First-principles data

When GaN (No. 186) (wurtzite structure, in uniaxial strain normal to (11-20), lateral lattice held) is calculated with r2SCAN, the distance between the Ga-N neighbours that the load stretches most (at 15% tensile strain) is 2.116 Å, the distance between the Ga-N neighbours that the load stretches most (at 18% tensile strain) is 2.157 Å, the distance between the Ga-N neighbours that the load stretches most (at 21% tensile strain) is 2.204 Å, the distance between the Ga-N neighbours that the load stretches most (at 24% tensile strain) is 2.252 Å, the distance between the Ga-N neighbours that the load stretches most (at 27% tensile strain) is 2.300 Å and the distance between the Ga-N neighbours that the load stretches most (at 30% tensile strain) is 2.353 Å.